formula & symmetry & theory & computed band gap [eV] \\
\hline
NiGe3P4 & P-43m, #215 & HSE06 & 0.40 \\
RbK2PdF5 & Pnma & HSE06 & 3.79 \\
LiOCN (lithium cyanate) & R3m, #160 & r2SCAN+D4 & 5.37 \\
TlCuPdSe5 & P21/m, #11 & r2SCAN & 0.91 \\
TlLaS2 & R-3m, #166 & DD-RSH-CAM with spin-orbit coupling & 2.80 \\
TlAlTe2 & I4/mcm, #140 & HSE06 & 1.01 \\
PbGe2S3 & Ama2, #40 & HSE06 & 0.93 \\
Li2BeH4 (lithium tetrahydroberyllate) & Pmn21, #31 & HSE06 & 5.94 \\